Computed values

| crystal | space group | method | ratio of bulk modulus to shear modulus | longitudinal sound velocity [km/s] | shear wave velocity [km/s] | average sound velocity [km/s] | Debye temperature (ΘD) [K] | minimum phonon thermal conductivity [W/m-K] |
|---|---|---|---|---|---|---|---|---|
| Hg4ZnTe5 | R3m | r2SCAN+rVV10 | 3.06 | 2.92 | 1.39 | 1.57 | 145 | 0.31 |